Computed values

orthorhombic YPdGa (Pnma) was studied in anisotropic Eliashberg theory in r²SCAN, where its superconducting transition temperature from anisotropic Eliashberg theory with the r2SCAN functional equals 0.9 K. Within ensemble Monte Carlo (on r²SCAN's valleys corrected by HSE06), GaGeO3 (P-31m) is found to have a relative decrease in electron velocity between the peak-velocity field and twice that field of 36 %, a peak drift velocity v$_p$ of electrons of 2.65 10⁷ cm/s, a field required for 90% of maximum electron velocity of 290 kV/cm, an electron drift mobility in the field direction from Monte Carlo simulation of 350 cm2/V·s, a field strength at which the electron drift velocity v$_d$ peaks of 420 kV/cm and an electron ⟨E⟩ at 100 kV/cm of 0.064 eV. A (201)-oriented surface of orthorhombic CoAl$_6$ (Cmcm) (spin polarization neglected) was studied in PBEsol, where its E$_{vac}$ − E$_F$ equals 4.19 eV. Within r²SCAN, from the optical spectrum, tetragonal Mg$_2$ZrSn (P4/mmm) is found to have an ω$_p$,intra of 4.55 eV. monoclinic Na$_4$P$_2$S$_6$ (C2/m) was studied in a calculation of effective masses (r²SCAN on HSE06's structure, without spin-orbit coupling), where its separation ΔE between the top valence band and the next lower band at the hole band edge equals 0.34 eV. Within HSE06, orthorhombic BaAg$_2$SnS$_4$ (I222) (remark: with a line 100% as strong at 354 cm⁻¹) is found to have a position of the strongest IR peak (HSE06) of 171 cm⁻¹. Within strained cells' levels (r²SCAN, without spin-orbit coupling), orthorhombic GaAl$_2$N$_3$ (Cmc2$_1$) (temperature: 600, bands: hse06, carriers: holes, doping: 19) is found to have a DP constant for holes of 3.9 eV. Within HSE06, KNaTiO3 (C2/c) is found to have a computed bandgap of 5.47 eV. rhombohedral Ba$_4$SrO$_5$ (R$\bar{3}$m) was studied in the Bethe-Salpeter equation for an X-ray absorption spectrum (on r²SCAN's bands) (remark: at one of O's 3 sites), where its σ$_{abs}$ at the first O K-edge XAS peak (BSE) equals 1.84 Mb. Within r²SCAN, with independent particles, orthorhombic HoPdGa$_2$ (Cmcm) is found to have an optical constant k of the film at 193 nm of 1.91 and a thin-film refractive index (n) at λ = 193 nm of 1.47. Within r²SCAN, a (11$\bar{2}$8)-oriented surface of hexagonal Ru$_2$B$_3$ (P6$_3$/mmc) is found to have an E$_{surf}$ of 3.06 J/m^2. Within HSE06, orthorhombic BiCuTe$_2$ (Pnma) is found to have a computed bandgap of 0.76 eV.